First-principles data

1. Cu (111), bare, bis(hexafluoroacetylacetonato)copper adsorbed on a full inhibitor layer of butanethiol (bound by BuSH → C4H9S* + ½ H2; 6.1 per nm²), 1.48 nm² periodic slab model: optB88-vdW//r2SCAN+rVV10 (remark: not checked against measurements) adsorption energy of the intact molecule, negative when bound -1.50 eV
2. a-SiO2 (4.1 OH/nm²), bis(ethylcyclopentadienyl)ruthenium adsorbed on a full inhibitor layer of octylphosphonic acid (bound by OctPO3H2 + OH* → PC8H18O3* + H2O; 4.1 per nm²), less one molecule per cell,, 1.45 nm² periodic slab model: HSE06-D3(BJ)//r2SCAN+rVV10 (remark: not checked against measurements; one patch of a glass that a learned potential made; the reference layer relaxed to a lower form; the slab has a lower form) adsorption energy of the intact molecule, negative when bound -0.72 eV
3. hydroxylated monoclinic ZrO2(-111), with 4.5 bridging OH per nm², carrying the product of Ru(C6H6)(chd) → Ru(C6H6)* + chd, H2 adsorbed, 1.33 nm² periodic slab model: HSE06-D3(BJ)//r2SCAN+rVV10 (remark: not checked against measurements) adsorption energy of the intact molecule, negative when bound -0.19 eV
4. Ru (0001), bare, bis(cyclopentadienyl)nickel adsorbed on a full inhibitor layer of aniline (bound by aniline → C6H6N* + ½ H2; 1.9 per nm²), 1.57 nm² periodic slab model: rev-vdW-DF2//r2SCAN+rVV10 (remark: not checked against measurements) adsorption energy of the intact molecule, negative when bound -0.75 eV